Calculated properties

With r2SCAN+rVV10, we obtain for the etch step (*O)3SiBr + HCl(g) → (*O)2SiBrCl + *OH (HCl breaking the Si-O back bond) on SiO$_{2}$(101) surface in the α-cristobalite phase with a silanol number of 4.9 OH/nm² (single silanols) (periodic slab with a lateral area of 1.63 nm²) (remark: this method missed its lab check on barriers) an activation barrier relative to the adsorbed reactants of 1.83 eV.